Calculated properties

1. Ni9ZnSi2 (P4/mmm), neutral nickel on the silicon site, calculated in a cell of 48 atoms: DFT-r2SCAN average outward relaxation of the first-neighbor shell around the defect 0.016 Å, greatest distance moved by any host atom 0.027 Å
2. HfZrGe2O8 (Pm), neutral zirconium on the hafnium site, calculated in a cell of 48 atoms: DFT-HSE06 average outward relaxation of the first-neighbor shell around the defect 0.008 Å, greatest distance moved by any host atom 0.014 Å
3. Rh3Zn (I4/mmm), neutral zinc on the rhodium site (site 1 of 2), calculated in a cell of 32 atoms: DFT-r2SCAN average outward relaxation of the first-neighbor shell around the defect 0.008 Å, greatest distance moved by any host atom 0.014 Å
4. Ga3Al2P2Sb3 (R3m), neutral Sb-on-Ga antisite (next to 1 P and 3 Sb), 30-atom cell: DFT-r2SCAN average outward relaxation of the first-neighbor shell around the defect 0.293 Å, greatest distance moved by any host atom 0.751 Å
5. Sc3Ge4 (Cmcm), neutral germanium monovacancy (next to 2 Ge and 7 Sc), calculated in a cell of 42 atoms: DFT-r2SCAN average outward relaxation of the first-neighbor shell around the defect 0.001 Å, greatest distance moved by any host atom 0.399 Å
6. PbBi3Fe3TiO12 (P1), neutral oxygen monovacancy (site 12 of 12), calculated in a cell of 40 atoms: DFT-r2SCAN (remark: not the ground state; doubtful: the result may have an error that comes from the set-up or the analysis) average outward relaxation of the first-neighbor shell around the defect 0.158 Å
7. Sc4Al3N7 (Cm), neutral Al vacancy (site 3 of 3), 42-atom cell: DFT-r2SCAN average outward relaxation of the first-neighbor shell around the defect 0.179 Å, greatest distance moved by any host atom 0.242 Å
8. BaIrGa6 (P4/mmm), neutral Ga-on-Ir antisite, 32-atom cell: DFT-r2SCAN average outward relaxation of the first-neighbor shell around the defect 0.117 Å, greatest distance moved by any host atom 0.117 Å
9. Ir2CoNiAl4 (P4/mmm), neutral aluminum on the nickel site, calculated in a cell of 32 atoms: DFT-r2SCAN average outward relaxation of the first-neighbor shell around the defect 0.092 Å, greatest distance moved by any host atom 0.094 Å
10. CrTiVSe4 (P1), neutral vanadium on the titanium site, calculated in a cell of 35 atoms: DFT-r2SCAN average outward relaxation of the first-neighbor shell around the defect -0.007 Å, greatest distance moved by any host atom 0.060 Å
11. NbWS3Se (Pm), neutral niobium monovacancy, calculated in a cell of 36 atoms: r2SCAN+D3(BJ) average outward relaxation of the first-neighbor shell around the defect 0.062 Å, greatest distance moved by any host atom 0.149 Å
12. KCr5S8 (C2/m), neutral sulfur monovacancy (site 2 of 4), calculated in a cell of 28 atoms: DFT-r2SCAN (remark: not the ground state) average outward relaxation of the first-neighbor shell around the defect 0.040 Å, greatest distance moved by any host atom 0.069 Å
13. HfPt3S3Se5 (Cm), neutral Pt vacancy (site 2 of 3), 24-atom cell: r2SCAN+D3(BJ) average outward relaxation of the first-neighbor shell around the defect -0.118 Å, greatest distance moved by any host atom 0.713 Å
14. MgLa2Ni4Ge3 (P-4m2), neutral lanthanum monovacancy, calculated in a cell of 30 atoms: DFT-r2SCAN average outward relaxation of the first-neighbor shell around the defect -0.041 Å, greatest distance moved by any host atom 0.316 Å
15. AlB3N3As (Pm), neutral nitrogen monovacancy (site 1 of 3), calculated in a cell of 32 atoms: DFT-r2SCAN (remark: doubtful: the result may have an error that comes from the set-up or the analysis) average outward relaxation of the first-neighbor shell around the defect -0.150 Å
16. BaScAuS3 (P21/m), neutral S vacancy (next to 1 Au and 2 Sc), 48-atom cell: DFT-r2SCAN average outward relaxation of the first-neighbor shell around the defect -0.679 Å, greatest distance moved by any host atom 2.475 Å
17. Cd3ZnSTe3 (Amm2), neutral Te-on-S antisite, 32-atom cell: DFT-r2SCAN average outward relaxation of the first-neighbor shell around the defect 0.225 Å, greatest distance moved by any host atom 0.247 Å
18. InGa2Al4N7 (R3m), neutral gallium monovacancy (site 1 of 2), calculated in a cell of 42 atoms: DFT-r2SCAN average outward relaxation of the first-neighbor shell around the defect 0.195 Å, greatest distance moved by any host atom 0.208 Å
19. Sc2HfPt9 (P4/mmm), neutral platinum monovacancy (site 4 of 4), calculated in a cell of 24 atoms: DFT-r2SCAN average outward relaxation of the first-neighbor shell around the defect -0.027 Å, greatest distance moved by any host atom 0.080 Å
20. BiGaO3 (Pmc21), neutral O vacancy (site 1 of 3), 30-atom cell: DFT-HSE06 average outward relaxation of the first-neighbor shell around the defect 0.015 Å, greatest distance moved by any host atom 0.313 Å
21. Cd6ZnTe7 (R3m), neutral cadmium monovacancy (site 5 of 6), calculated in a cell of 42 atoms: DFT-PBEsol average outward relaxation of the first-neighbor shell around the defect -0.303 Å, greatest distance moved by any host atom 0.380 Å
22. YSc4AlN6 (Cm), neutral nitrogen monovacancy (next to 2 Al and 4 Sc), calculated in a cell of 24 atoms: DFT-r2SCAN average outward relaxation of the first-neighbor shell around the defect 0.079 Å, greatest distance moved by any host atom 0.130 Å
23. Fe3IrSi4 (R3), neutral Si vacancy (next to 5 Fe, 2 Ir and 6 Si), 32-atom cell: DFT-PBEsol average outward relaxation of the first-neighbor shell around the defect -0.040 Å, greatest distance moved by any host atom 0.143 Å
24. Al3BN2P2 (P-4m2), neutral B vacancy, 64-atom cell: DFT-r2SCAN average outward relaxation of the first-neighbor shell around the defect -0.110 Å, greatest distance moved by any host atom 0.113 Å